Calculated properties

[ωB97M-V//ωB97X-D3(BJ)] the gas-phase silylation VOCl3 + Si2H6 → VO(SiH3)Cl2 + SiH3Cl (remark: not checked against measurements): enthalpy of the singlet transition state relative to the separated reactants at 298 K = 131.9 kJ/mol
[HSE06 hybrid DFT] 3C-SiC [F4̄3m, #216], beryllium incorporated on the silicon sublattice, lowest-energy structure taken separately for each charge (remark: not checked against measurements): trace of the relaxation volume tensor for q = -1, EF at the VBM = 0.1 Å^3, relaxation volume at charge -1, Fermi level at the bottom of the conduction band = 0.5 Å^3, strain derivative of the defect formation energy, dE_f/dε, for biaxial tension in the (001) plane, q = -1, EF at the VBM = -2 meV/%, strain derivative of the defect formation energy for uniaxial stress along [110] (tensile strain positive), charge state -1, EF at the VBM, minimum over defect orientations = -6 meV/%, formation energy change per unit tensile strain under [110] uniaxial stress, highest value over orientations, q = -1, EF at the valence band maximum = 4 meV/%
[r2SCAN+rVV10//rev-vdW-DF2] AlCp adsorbed on Al-terminated θ-CuAl2(001) precovered with 10.9 Al per nm², cell cross-section 1.46 nm^2 (remark: the same calculation in rev-vdW-DF2 missed its lab check on clean surfaces; it binds differently on the clean surface): ΔΔE_ads vs. clean surface (positive = weaker binding) = -0.63 eV
[rev-vdW-DF2//r2SCAN+rVV10] hydroxylated rutile SnO2(110), with 4.7 terminal OH and 4.7 bridging OH per nm², after adsorbing 6.2 HF per nm², removal of one surface atom as H2O(g), 1.29 nm^2 surface supercell (remark: not checked against measurements; an upper bound; sensitive to the slab's thickness): energy of removal at the most favourable site found, using surface ligands where any are needed = 0.78 eV
[RPBE on r2SCAN+rVV10 geometries] Co single atom on pristine 1H-phase MoSe₂ monolayer, free-standing (remark: not checked against measurements): activation energy for penetration of the sheet from the site where it lands = 0.81 eV
[DFT (PBEsol)] wurtzite GaN doped with 4.17% Y on the cation sites, cell relaxed to zero stress, single Ga₄₆Y₂N₄₈ SQS, all units switched together via the layered hexagonal phase (remark: not checked against measurements): energy barrier for polarization reversal = 431.1 meV per formula unit, energy of the switched state referenced to the as-built state, dopants staying on the same sites = 0.0 meV per formula unit
[r2SCAN on r2SCAN+rVV10 geometries] pristine Mo(110), O atom (bonded to C, and to 3 Mo of the surface) of intact adsorbed acetone, adsorption density 0.89 nm⁻²: ground-state QTAIM charge of O = -1.15 e, q_Bader(O) with the core hole (hole charge included) = -0.76 e, Bader electrons gained by the adsorbate upon core-hole creation (overestimates the charge transfer) = 0.64
[B2GP-PLYP-D3(BJ)//ωB97X-D3(BJ)] the gas-phase dissociation TiCl2(NH3) → TiCl(NH3) + Cl (remark: not checked against measurements; a ground state's spin is unsure): dissociation energy at 0 K = 5.21 eV
[PBEsol ΔSCF on r2SCAN+rVV10 geometries] clean C54-TiSi₂(001), Cl atom (bonded to Si) of intact adsorbed SiHCl3, adsorption density 0.64 nm⁻² (remark: its lab check passed, but had no case like this; the thin slab distorts; the surface is metastable, as it has a lower form; at best metastable, as a reacted form is lower; a charge-transfer final state, so the main line may lie higher): Cl 2p3/2 core-level binding energy (CLBE, Fermi-level reference, aligned to one measured peak) = 200.97 eV
[B3LYP-D4/C-PCM] second intermediate in the aqueous cleavage of the Si-O bond of Si(OH)-O at a corner of the prism Si6O9, on the edge between its two triangles, whose other corners bear H (a cluster model of SiO2) by HF2⁻, 3 further explicit waters, etchant at 1 mol/L, associative path; at this point: adduct: Si–O(leaving group) distance = 1.861 Å
[rev-vdW-DF2] CH₂NH(ads) → CH₂N(ads) + H(ads) on the Rh(111) surface (remark: this method missed its lab check): intrinsic activation energy of the surface step, from the adsorbed reactant = 1.01 eV, ETS − E(gas-phase reactant) = -0.70 eV
[LAK on r2SCAN geometries] amorphous phase of In-Ga-Zn-O with 5:1:3 cation stoichiometry, O atom (bonded to 2 In and 2 Zn at 1.89 to 2.30 Å), quenched, defect-free, sample ID 1 (remark: such values missed their lab check; a learned potential made the glass): ¹⁷O quadrupole coupling C_Q (eQV_zz/h) = -2.18 MHz
[PBEsol on r2SCAN+rVV10 geometries] substrate-free ZrO₂ film with a thickness of 8 cation layers, cut parallel to the (110) plane of the polar Pca21 crystal, c-axis polarization, substitution of 2 F for one O on both sides of the slab (1 per side, cell area 37 Å²) (remark: not checked against measurements): surface energy σ (mean of both faces, relative to the crystal and free HF and H2O at 0 K) = 0.3 J m-2, ΔE vs. bulk m-phase (P21/c) and free HF and H₂O at 0 K = 137.6 meV per cation, bulk energy difference ΔE, parent phase minus monoclinic (P21/c) phase = 52.3 meV per cation, total-energy change per oxygen atom of the bare film replaced by 2 F, with uptake of HF and release of H₂O (exothermic if negative) = -2.859 eV, abs(E_vac(top face) − E_vac(bottom face)) = 0.00 eV
[r2SCAN meta-GGA] w-Al₀.₇₅Sc₀.₂₅N with Zn at 6.25% of the metal sites and charge-balancing vacancies at 2.08% of the N sites, relaxed lattice parameters and positions (zero stress), one Al₃₃Sc₁₂Zn₃N₄₇ SQS, no configurational averaging: static dielectric constant perpendicular to c at fixed strain = 9.21, static dielectric constant along c at fixed strain = 11.71
[r2SCAN meta-GGA] amorphous In-Ga-Zn oxide (In:Ga:Zn = 1:1:4), Zn atom (bonded to 4 O at 1.95 to 2.05 Å), defect-free, quenched sample 1 (remark: such values missed their lab check; a learned potential made the glass): C_Q(⁶⁷Zn) = 18.8 MHz, EFG tensor asymmetry = 0.20
[PW6B95-D3(BJ)//ωB97X-D3(BJ)] the reactant complex of the gas-phase abstraction Ir(EtCp)(chd) + CH3 → Ir(cyclo[C(CH2CH2)CHCHCHCH])(chd) + CH4, doublet; chd: 1,3-cyclohexadiene (remark: not checked against measurements): ΔH(298 K) relative to separated reactants = -5.1 kJ/mol
[r2SCAN+rVV10] (Al_Hf, V_O) defect pair at the 180° domain wall parallel to (010) in the polar orthorhombic Pca2₁ phase of HfO₂, tetragonal mode preserved across the wall, polar layers in registry, charge state +1, defect pair at (0, 0, 0) and (0.25, -0.25, -0.25) in the nonpolar parent cell, 3-fold coordinated O site, one pair per 53 Å² of wall, wall motion with O remaining inside its cation tetrahedron (remark: not checked against measurements): DW migration barrier, defect-free, same wall area = 0.264 eV
[HSE06-D3//r2SCAN+rVV10] PH₃ adsorbed on Si(111) with monolayer CH₃ termination of the top Si atoms, molecular adsorption, coverage 0.87 nm⁻² (remark: not checked against measurements): adsorption energy E_ads (negative = exothermic) = -0.17 eV
[r2SCAN+rVV10] m-Hf₀.₅Zr₀.₅O₂ (110) slab in vacuum (P21/c, 8 cation layers), alternating Hf/Zr layers, 3 substitution(s) of 2 F for one O per 38 Å² cell on each side (remark: not checked against measurements): cation interlayer relaxation Δd_7,8 vs. bulk (counted from the higher-E_vac surface) = 5.0 %
[rev-vdW-DF2//r2SCAN+rVV10] bare Ru(0001) surface, inhibitor layer of diethyl sulfide (bound by Et2S → C2H5S* + C2H5*), simulation cell cross-section 1.57 nm² (remark: r2SCAN+rVV10 missed its lab check on layers' densities and losses; this form may be reached only by further steps): saturated surface coverage, with filling stopped when sites run out or the energy gain per further molecule is more than 1.7 eV below that of the first = 2.5 molecules per nm²
[r2SCAN+rVV10] bare Cu(111) surface, reaction MeSO3H → O3SMe* + H* (by O-H scission; MeSO3H = methanesulfonic acid), simulation cell cross-section 0.88 nm²: partial charge of the reacting Cu atom at the transition state from Bader analysis = -0.02 e, partial charge of the reacting O atom at the transition state from Bader analysis = -1.29 e, partial charge of the reacting H atom at the transition state from Bader analysis = 0.23 e
[PBEsol ΔSCF on r2SCAN+rVV10 geometries] hydroxylated α-Al2O3(0001), with 15.3 bridging OH per nm², C atom (bonded to 3 H and N; one of 4 alike) of intact adsorbed Zr(NEtMe)4, coverage 0.73 per nm² (remark: its lab check passed, but had no case like this): BE(C 1s) relative to E_vac of the surface prior to adsorption (single-line experimental calibration) = 289.69 eV
[ωB97M-V//ωB97X-D3(BJ)] dissociative ionization of gaseous SnHF into SnH + F⁺ + 2 e⁻ by electron impact (remark: not checked against measurements): reaction threshold energy from thermochemistry at 0 K = 22.35 eV
[RPBE on rescaled r2SCAN geometries] TaAs [I41md], free-standing 1.24 nm diameter [100] nanowire, 24 atoms per repeat, as Ta12As12 (remark: not checked against measurements; partly reconstructed from the ideal cut): energy ΔE above the bulk crystalline phase (T = 0 K) = 0.570 eV/atom, excess energy per unit nominal surface area at 0 K = 1.60 J m-2
[DFT (PBEsol)] ZrO₂ (polar orthorhombic Pca2₁) doped with Y on 6.25% of the cation sublattice and charge-balanced by vacancies on 1.56% of O sites, zero stress, single Zr₃₀Y₂O₆₃ SQS cell, homogeneous polarization switching with polar and spacer layers interchanged (remark: the same calculation in r2SCAN+rVV10 missed its lab check; real films switch at far lower fields): intrinsic coercive field from max. dE/dP along the path, forward switching = 7.3 MV/cm, homogeneous-switching coercive field from the path's steepest slope, backward = 5.7 MV/cm
[LAK on r2SCAN geometries] amorphous phase of In-Ga-Zn-O with 1:3:6 cation stoichiometry, Zn atom (neighbours O at 1.93, 1.97 and 2.00 Å; H at 1.67 Å; nearest metal Zn at 2.80 Å; 1.67 Å from the defect) at interstitial H (charge -1; as H on metal; nearest metals Zn at 1.7 Å, In at 1.9 Å, Zn at 2.8 Å, Zn at 2.9 Å and Zn at 3.2 Å) (remark: such values missed their lab check; a learned potential made the glass; usually not the lowest form at this charge; the sign means little, as η is near 1): C_Q(⁶⁷Zn) = 13.0 MHz, EFG tensor asymmetry = 0.93
[transition-state theory on optB88-vdW//r2SCAN+rVV10] OH-terminated amorphous HfO₂ (6.7 OH nm⁻²), reaction O-H* + HfCl4 → O-HfCl3* + HCl at a full inhibitor layer of HCOOH (bound by HCOOH + OH* → CHO2* + H2O; 6.7 per nm²), less one molecule per cell,, surface cell area 1.19 nm², p = 10 Pa (remark: not checked against measurements; from a constrained structure, not a true saddle; one patch of a glass that a learned potential made; other bonds change too; with estimated vibrations): log10 of the net rate per site in s⁻¹ at 150 °C, for this reaction in the absence of competing ones = -14.3, log10 of the net rate per site in s⁻¹ at 250 °C, for this reaction in the absence of competing ones = -11.0, log10 of the net rate per site in s⁻¹ at 350 °C, for this reaction in the absence of competing ones = -9.4
[r2SCAN+rVV10] substitutional Ge_Zr defect at the (010) 180° domain wall of Pca2_1 ZrO₂, defect at (0, 0, 0) of the nonpolar prototype cell, charge state 0, one per 54 Å² of a Pbca-type wall that reverses the tetragonal pattern and keeps polar-layer registry: minimum Ge bond length at the lowest-energy domain-wall site = 1.86 Å, Bader charge on Ge at the lowest-energy domain-wall site = 2.51 e, shortest Ge bond length in the preferred domain = 1.86 Å, net atomic charge of Ge from Bader analysis, preferred domain = 2.51 e
[B2GP-PLYP-D3(BJ)//ωB97X-D3(BJ)] gaseous CoCl3, name: cobalt trichloride (remark: not checked against measurements): vertical IP = 11.50 eV, first adiabatic ionization energy (cation relaxes to a rearranged structure) = 10.74 eV, VEA = 4.14 eV, adiabatic electron affinity = 4.54 eV
[ωB97X-D3(BJ)] gaseous LaCl2(SH), name: dichloro(sulfanyl)lanthanum: La Hirshfeld charge = 0.94 e, per-atom Cl Hirshfeld charge = -0.33 e, SH group Hirshfeld charge = -0.27 e
[PBEsol ΔSCF on r2SCAN+rVV10 geometries] dried a-SiO₂ with strained, exposed Si atoms and 1.4 free OH groups per nm², C atom (in C4H10Ga; bonded to 3 H and C; one of 2 alike) of reacted GaEt3 (split into C4H10Ga (on O) and C2H5 (on Si)), adsorption density 0.69 nm⁻² (remark: not checked against measurements; one small patch, and a learned potential made the glass; the surface is metastable, as it has a lower form; other products may be lower): C 1s binding energy shift relative to C bonded to 3 H and C in gas-phase GaEt3 = -0.10 eV
[r2SCAN+rVV10 on rescaled rev-vdW-DF2 geometries] single Cl-for-Co substitution 3.8 Å under the mixed Co–Si termination of CoSi₂(110) (remark: the same calculation in rev-vdW-DF2 missed its lab check on pure metals): E_sub (Cl from HCl(g) − ½ H₂(g), Co to FM bulk Co) = 3.91 eV